Calculated properties

r2SCAN+rVV10 gives H/Nb(100) (single adatom) (remark: not checked against measurements) a ΔE_ads from the free atom (negative = exothermic) of -3.100 eV.
rev-vdW-DF2 gives a 2-atom Ni nanocluster on a bare rutile TiO2(110) support (most favorable adsorption geometry found, cluster unreacted with the surface) (remark: the same calculation in r2SCAN+rVV10 missed its lab check; depends on the slab's thickness) a cluster binding energy per atom vs. separated adatoms on the surface (positive = bound) of 0.15 eV, an energy cost of splitting off one atom as an isolated adatom of 0.30 eV and a ΔE per atom relative to bulk metal of 1.98 eV.
DFT-PBEsol gives the band of the antisymmetric Ga-N stretch of NH bonded to three Ga (2 modes per cell) at the reacting site after the step H2O(g) → OH* + H* (at two bonded surface atoms (bare Ga and bare N)) on clean GaN(10-10) (cell area 1.3 nm²) (remark: the product may have lower forms) a mean bond distance of the stretching bonds of 1.946 Å.
PBEsol on HSE06 geometries gives an iridium dopant on a hafnium site in monoclinic HfO2 (charge -2, spin 1/2, about C1 symmetry, nucleus: O with 2 Hf at 1.94 to 1.95 Å, 2.96 Å from the atom with the most spin) (remark: this charge is never the stable one) an isotropic hyperfine parameter a for ¹⁷O of -2.40 MHz, an anisotropic part b of the ¹⁷O hyperfine interaction (A∥ = a_iso + 2b) of -1.76 MHz, a CQ(¹⁷O) of 1.00 MHz and a site spin magnetisation (Voronoi-cell integration) of 0.012 electrons.
r2SCAN+rVV10 gives the band of the wag of GeH2 bonded to Ge (mixed with the wag of H bonded to Ge and Si; the higher in wavenumber of 2 such; one mode per cell) at the reacting site after the step Ge2H6(g) → Ge2H5* + H* (at the two atoms of one dimer (bare Ge and bare Ge)) on clean Si(001)-(2×1) surface (cell area 2.4 nm²) (remark: the product may have lower forms) a harmonic frequency of 734 cm⁻¹ and a harmonic wavenumber with deuterium substituted for hydrogen of 525 cm⁻¹.
DFT (LDA) gives Ba-doped polar orthorhombic HfO2 (Pca2₁) with Ba on 6.25% of cation sites and charge-compensating vacancies on 3.12% of O sites ((111) thin film under +2% epitaxial strain, equal biaxial, one Hf30Ba2O62 SQS supercell, single-domain, Cartesian 1 along the longest lattice vector of the polar cell, 3 along +P with fluorite as the zero of polarization) (remark: not checked against measurements) a piezoelectric constant e31 of -0.95 C/m², a piezoelectric constant e32 of -1.73 C/m², a piezoelectric constant e15 of -0.06 C/m² and a piezoelectric constant e24 of 0.51 C/m².
rev-vdW-DF2 predicts that Ni(dmap)2 adsorbed on Ni/Si-terminated NiSi(111) precovered with 1.3 dmap per nm² (1.54 nm² cell, dmap: 1-dimethylamino-2-propoxide) has a longest C–N bond in the adsorbed species of 1.50 Å and a Ni–N bond length in the adsorbate of 2.06 Å.
HSE06 on r2SCAN+rVV10 geometries gives a t-Hf0.5Zr0.5O2 (110) slab in vacuum (P42/nmc, 6 cation layers) (alternating Hf/Zr planes, coverage of 2 O_ads (peroxo) per 26 Å² per side, indexed to a 3.6 × 3.6 × 5.2 Å cell) (remark: not checked against measurements; the bare film is only metastable; it may have no barrier to the lower form; only metastable) a chemisorption energy per O from O2 as a peroxo species on the bare film (negative when favoured) of 0.153 eV and a Δ(E_vac − E_VBM) relative to the bare film (bulk VBM, mean of the two faces) of 0.32 eV.
TASK gives H_i near the interfaces of the Hf0.5Zr0.5O2/SiO2/Si(001) stack (depth 2.1 Å in the amorphous SiO2, from interface 2 (the first interface between SiO2 and Hf0.5Zr0.5O2), 1 O neighbours in charge state +1, 1 Hf in charge state -1) (remark: one site in one model; shallow levels aren't counted) a charge state of lowest formation energy over the whole Si band gap of -1 e.
PBEsol on HSE06 geometries gives a molybdenum dopant on an aluminum site in α-Al2O3 (charge +1, spin 1, about C1 symmetry, nucleus: Al with 6 O at 1.85 to 1.98 Å, 3.55 Å from the atom with the most spin, mean of 2 alike) an e²qQ/h of ²⁷Al of 1.43 MHz and a site spin magnetisation (Voronoi-cell integration) of 0.004 electrons.
RPBE//rev-vdW-DF2 gives the H2* + Cl* → HCl* + H* step on Al/Sc-terminated Al3Sc(111) bearing a Cl precoverage of 8.6 atoms per nm² (surface cell area 1.16 nm²) a ΔE‡ from the separately adsorbed reactants of 1.43 eV and a reverse activation energy relative to the separately adsorbed products of 0.87 eV.
ωB97M-V/C-PCM//B3LYP-D4 predicts that the aqueous cleavage of the Si-F bond of Si(OH)F2-F by water (helped by HF) (3 further explicit waters, etchant at 1 mol/L, associative path) (remark: this method missed its lab check) has a Gibbs free energy of association of the separated reactants into the reactant complex at 25 °C of 26.7 kJ mol⁻¹ and a relative Gibbs energy of TS1 (Si-O formation, 25 °C, separated reactants taken as zero) of 36.8 kJ mol⁻¹.
DFT-HSE06 predicts that a missing Si atom close to the Si2N2O/Si(001) heterointerface (7.8 Å into the Si from interface 1, at a site bonded to 4 Si) (remark: one site in one model) has a net spin moment, q = +1 of 1 Bohr magnetons, a shortest Si-Si distance across the vacancy in charge state +1 of 2.90 Å and a max. Hirshfeld spin per atom (Si, q = +1) of 0.46 Bohr magnetons.
DFT-r2SCAN gives vacancy-assisted diffusion of substitutional zinc on calcium sites in fluorite CaF2 (path: the lowest for long-range travel, charge -2) (remark: a rival form or path lies close; not checked against measurements) a migration volume (positive if pressure raises the barrier) of 12.6 Å³, a rate of change of the diffusion barrier with equibiaxial tensile strain in the (001) plane, lowest value over orientations of -174 meV/%, a dE_m/dε for in-plane biaxial strain, (001) plane (ε > 0 in tension, max. over orientations) of -20 meV/%, a smallest signed change in migration barrier per unit tensile strain over all orientations, uniaxial stress along [110] of -74 meV/% and a highest change in migration barrier per unit tensile strain over all orientations, uniaxial stress along [110] of 49 meV/%.
transition-state theory on HSE06-D3(BJ)//r2SCAN+rVV10 predicts that the reaction H* + H* → H2(g) (recombinative desorption) at two neighbouring rebonded atoms at a step's foot (Si-H and Ge-H) on otherwise chlorine-terminated Si(001) 2x1 surface with rebonded SB-type steps (4.73 nm² surface cell) (remark: r2SCAN+rVV10 missed its lab check on barriers) has a decadic logarithm of the kinetic constant for passing over the barrier, k in s⁻¹, at 400 °C of -0.4, a decadic logarithm of the kinetic constant for passing over the barrier, k in s⁻¹, at 600 °C of 3.0, a decadic logarithm of the kinetic constant for passing over the barrier, k in s⁻¹, at 800 °C of 5.2 and a decadic logarithm of the kinetic constant for passing over the barrier, k in s⁻¹, at 1000 °C of 6.6.
transition-state theory on RPBE with r2SCAN+rVV10's prefactor predicts that a single Au atom adsorbed at the B step edge (triangular microfacet) of Mg(0001) (remark: the same calculation in r2SCAN+rVV10 missed its lab check on barriers; the adatom is metastable, as it's lower once it enters or rearranges the surface; only a scale, as the barrier is under 3 kT) has a terrace hopping rate per path at 25 °C of 1.5e+11 s⁻¹, a terrace hopping rate per path at 100 °C of 2.4e+11 s⁻¹, a terrace hopping rate per path at 250 °C of 4e+11 s⁻¹ and a terrace hopping rate per path at 400 °C of 5.3e+11 s⁻¹.
optB88-vdW//rev-vdW-DF2 predicts that AlClI2 adsorbed on Al/Co-terminated CoAl(110) precovered with 6.6 Cl per nm² (0.91 nm² cell) (remark: the same calculation in rev-vdW-DF2 missed its lab check on clean surfaces; the layer rearranges into a higher form than its reference, and a lower one may exist; an adsorbate has partly split; an adsorbed state may be short-lived) has a ΔΔE_ads vs. clean surface (positive = weaker binding) of 2.31 eV.
DFT-r2SCAN gives interstitial H in amorphous In2O3 (in cells of 150 atoms) (q = +1, H attached to an O that binds In at 2.16 Å, 2.20 Å and 2.56 Å, with the second-nearest O 2.31 Å from H) (remark: a learned potential made the glass; this method's wavenumbers just missed their lab check) a calculated harmonic O-H stretch frequency of 3680 cm⁻¹, an O–H distance of 0.969 Å and a net Bader charge of H of 0.56 e.
HISS gives N_O defect near the interface between amorphous HfO2 and the amorphous InGaZn4O7 beneath it (distance from interface 1 into the amorphous InGaZn4O7: 0.5 Å) (remark: one site in one model; a metastable level in HSE06; the defect moves or rebonds away from this site; the same calculation in HSE06 missed its lab check) a (+4/+3) charge transition level above the a-InGaZn4O7 VBM of 1.71 eV.
HSE06-D3(BJ)//r2SCAN+rVV10 gives the reaction O-WF5* + H2Se → O-WF4(SeH)* + HF (co-reactant's ligand exchange; following O-H* + WF6 → O-WF5* + HF; the grafted W is bonded to one O of the surface) on α-cristobalite SiO2(101) with a single-silanol surface concentration of 4.9 × 10¹⁴ cm⁻² (1.63 nm² supercell) a calculated thin-slab Eg including surface states prior to reaction of 4.51 eV, an ε_HOMO of the starting slab relative to the vacuum level of -9.41 eV, a vacuum-referenced LUMO level of the slab prior to the reaction of -4.90 eV, a calculated E_gap (thin slab, incl. surface states, TS) of 3.36 eV, a calculated electronic gap of the thin slab model with its surface states following the reaction and release of any volatile product of 2.97 eV and a post-reaction HOMO level of the slab relative to E_vac (any gaseous by-product removed) of -7.87 eV.
harmonic transition-state theory on r2SCAN+rVV10//rev-vdW-DF2 gives the reaction TiCpCl3* + H* → TiCpCl2* + HCl* on Al-terminated γ-TiAl(110) precovered with 6.6 H per nm² (surface cell area 1.37 nm²) (remark: the same calculation in rev-vdW-DF2 missed its lab check on clean surfaces' barriers; the energy of spin polarization is rev-vdW-DF2's; the layer rearranges into a lower form than its reference; the layer has a lower arrangement that the search missed; the path's real top is probably higher; only an estimate, as no saddle converged; the slab's lower magnetic state isn't used; may be too fast, as any rise to the separated fragments isn't counted) a log10 of the forward rate constant in s⁻¹ at 200 °C, per site at unit coverages of -1.5, a log10 of the forward rate constant in s⁻¹ at 300 °C, per site at unit coverages of 1.4 and a log10 of the forward rate constant in s⁻¹ at 400 °C, per site at unit coverages of 3.4.
HSE06 on r2SCAN+rVV10 geometries predicts that wurtzite AlN alloyed with Be and Sn at 4.17% and 4.17% of the cation sites, respectively (zero stress, single Al44Be2Sn2N48 SQS, homogeneous polarization switching via the nonpolar h-BN-like phase) (remark: not checked against measurements) has a ferroelectric switching barrier of 244.4 meV per formula unit.
optB88-vdW//rev-vdW-DF2 gives CH3O on O-precovered Ru(10-15) (8.9 O/nm²) (surface cell area 1.35 nm²) (remark: the same calculation in rev-vdW-DF2 missed its lab check on clean surfaces; the layer rearranges into a higher form than its reference, and a lower one may exist; the search may have missed a lower arrangement of the layer) a ΔE_form with CH4, H2O and H2 gases as the energy reference of 0.45 eV and a ΔΔE_ads vs. clean surface (positive = weaker binding) of 0.57 eV.
binary-encounter-Bethe (BEB) theory on G0W0 levels//ωB97X-D3(BJ) gives gaseous HfCl4(NH3) (name: amminetetrachlorohafnium) (remark: not checked against measurements) a total electron-impact ionization cross section at 12 eV of 0.214 Å², a total electron-impact ionization cross section at 15 eV of 3.12 Å², a total electron-impact ionization cross section at 20 eV of 8.26 Å², a total electron-impact ionization cross section at 30 eV of 15.0 Å², a total electron-impact ionization cross section at 50 eV of 20.1 Å² and a total electron-impact ionization cross section at 70 eV of 20.9 Å².
DFT-r2SCAN gives the 14 O atoms (those within 4 Å of the defect) at an O vacancy (charge 0; the missing O was bonded to 1 In, 1 Ga and 1 Zn; nearest metals In at 1.8 Å, Ga at 2.5 Å, Zn at 2.6 Å, Zn at 2.7 Å and In at 3.3 Å) in amorphous In-Ga-Zn oxide (In:Ga:Zn = 3:2:1) (remark: not checked against measurements; a learned potential made the glass; it may ionize in a larger cell) an initial-state ⟨EB(defect) − EB(no defect)⟩ for the O 1s level of the same atoms of -0.01 eV.
DFT-HSE06 predicts that Al on Si's site next to C on Si's site in β-Si3N4 (P63/m) (net spin 1 μB at charge 0 and 0 μB at charge -1, in a metastable form at charge -1) has a mass-weighted atomic displacement between the relaxed 0 and -1 charge states of 1.26 amu^½ Å and a largest single-atom relaxation between charge states 0 and -1 of 0.16 Å.
PBE0-D3(BJ)/SMD//B3LYP-D4 gives Cd–Se bond cleavage in Cd(OH)(H2O)2-SeH (a cluster model of CdSe) by HF in aqueous solution (3 additional explicit H₂O, etchant at 1 mol L⁻¹, path starting with binding of the new group at the metal center) (remark: this method missed its lab check; the metal has fewer neighbors than in many solids, so may react far more easily than its film; the metal may hold too few waters; ωB97M-V's barriers on metals are below measured ones) an overall free-energy barrier ΔG‡ (25 °C, largest climb from the reactants or any earlier minimum) of 76.3 kJ mol⁻¹ and a common logarithm of the transition-state theory (TST) rate per bond per second in 1 molar etchant at 25 °C of -0.6.
ωB97M-V/SMD//B3LYP-D4 gives the aqueous oxidation of the Ge-Ge bond of GeH(OH)2-GeH3 (a cluster model of germanium) by H2O2 with HCl (3 further explicit waters, etchant at 1 mol/L, its parts already together, multistep oxidation) (remark: this method missed its lab check; B3LYP-D4 and ωB97M-V disagree, so the saddle may be misplaced; probably too high, as this functional overestimates saddles with a long O-O bond; ωB97M-V's barriers for Ge and SiGe are far above those from measured etch rates) a ΔE‡_elec(gas) contribution to ΔG‡ (25 °C) of 37.6 kJ mol⁻¹, a continuum solvation component of the Gibbs free energy barrier at 25 °C of 48.9 kJ mol⁻¹, a ΔZPE‡ at 25 °C of -1.1 kJ mol⁻¹, a thermal enthalpy component of the free energy barrier at 25 °C of -0.9 kJ mol⁻¹ and a −TΔS contribution to ΔG‡ at 25 °C of 56.5 kJ mol⁻¹.
r2SCAN+rVV10 on rescaled r2SCAN geometries predicts that the V_Ti–B complex in TiSi2 (titanium silicide) (Cmcm, orthorhombic) (B (3 Si, 3 Ti neighbours), host Si moved off lattice sites, vacancy formation included, B vs. B2H6 minus released H2, Ti vs. elemental Ti) (remark: not checked against measurements) has an energy of solution ΔE_sol (ZPE not included) of 4.52 eV and a solution energy including r2SCAN zero-point energy of 4.17 eV.
DFT-PBEsol predicts that rock-salt MgO with 1 Ti in place of Mg and 2 Li in place of Mg in a 16 f.u. cell (most favorable arrangement found, cell and ions relaxed, space group I4/mmm, referred to pseudo-cubic axes a ≤ b ≤ c) (remark: the same calculation in r2SCAN+rVV10 missed its lab check) has an a-axis soft-mode frequency of 249 cm⁻¹, a soft-mode frequency ωs in the b direction of 261 cm⁻¹, an ω_soft (E ∥ c) of 261 cm⁻¹, a soft-mode dielectric strength normalised to the sum over all polar phonons (E ∥ a) of 0.15, a soft-mode fraction of the ionic dielectric constant along b of 0.18 and a relative contribution of the soft mode to the lattice dielectric constant along c of 0.18.
LAK on r2SCAN geometries predicts that a Ga atom (bonded to 5 O; to 4 O without the defect; 2.53 Å from the defect) at interstitial H (charge -1; as a hydroxyl; nearest metals Ga at 2.3 Å, Ga at 2.5 Å, Ga at 2.5 Å, Ga at 2.6 Å and Ga at 2.7 Å) in amorphous multicomponent oxide with In, Ga and Zn cations in a mole ratio of 1:4:1 (remark: such values missed their lab check; a learned potential made the glass; it may ionize in a larger cell; metals trap two of the electrons, and in HSE06 such forms are almost never as stable as charge +1) has a ⁷¹Ga NMR quadrupolar coupling parameter C_Q of -31.5 MHz.
PBEsol on r2SCAN geometries gives Ru-site P in amorphous Ru50Ti50 (mean across local environments, one per site) (remark: the same calculation in r2SCAN missed its lab check; a learned potential made the glass; sites were chosen for an easy hop of the host's atom) a vacancy-assisted diffusion activation energy measured from the Ru self-diffusion value (difference of migration barriers, less the binding to the vacancy) of -0.31 eV.